Computed values

lithium cyanamide (Li2CN2) [#139], Cu_i / HSE06 hybrid DFT / (+1/0) level relative to the valence band maximum 2.81 eV / donor ionization energy (+1/0) 2.08 eV / acceptor ionization energy (0/−1) 3.62 eV / (0/−1) level's depth below the conduction band minimum 1.27 eV